Simulation summary

formula	space group	system	method	average nearest-neighbor distance ⟨d_NN⟩ [Å]	geometric slab thickness excluding atomic radii [Å]	shortest interatomic distance [Å]
YSc₂InN₄ (010) surface	C2/m, monoclinic	4.9 Å thick	GGA-PBEsol	2.191	3.367	2.113
WMo	Cmmm	(010) surface, 6.8 Å film	GGA-PBE	2.688	4.343	2.688
PtNi₅ (110) surface	Pmmm, orthorhombic	8.4 Å thick	GGA-PBE	2.481	6.462	2.456
Nb₃Te₄ (0001) surface	P6₃/m, hexagonal	9.1 Å thick	GGA-PBE	2.755	8.108	2.665